Computed values

At the DFT (r2SCAN) level, Nb$_5$CrW$_4$ in Cm, monoclinic shows a density of states within about 0.4 eV of the Fermi level of 0.707 states/eV per atom and an energy of mixing from Cr3W2 and Nb3W2 in the C2/m structure of 9.227 meV/atom.
According to HSE06+D3(BJ), a neutral S vacancy defect (site 2 of 4) in TaW$_2$S$_4$Se$_2$ in Cm, monoclinic (27-atom cell) has a density of states within about 0.4 eV of the Fermi level of 0.212 states/eV per atom.
At the SOGGA level, MgCuSiO$_4$ in Imma, orthorhombic shows a density of states within about 0.4 eV of the Fermi level of 0.383 states/eV per atom, a spin polarisation near the Fermi level of -69.98 % and a largest spin moment on one atom of 0.584 μB.
According to DFT (PBEsol), Ag substituting for Pt (next to 10 Pt and 2 W) in WPt8 in I4/mmm (1 in 24) has a density of states within about 0.4 eV of the Fermi level of 0.763 states/eV per atom.